Calculations on migration of the F_O–V_O pair in cubic yttrium(III) oxide in Ia-3 (path: the lowest for long-range travel, charge +1) with DFT-HSE06 (remark: a rival form or path lies close; not checked against measurements) yield a ΔP_min, lowest principal value of the transition-state elastic dipole tensor less the orientational average of the ground-state one (P > 0 for expansion) of -5.5 eV, a second-largest eigenvalue of the migration dipole tensor P_sad − ⟨Pgs⟩, ground state averaged over its orientations, positive sign for dilation of 0.9 eV and a largest principal value of the saddle-point elastic dipole tensor relative to the orientationally averaged ground-state dipole tensor (positive for lattice expansion) of 4.5 eV.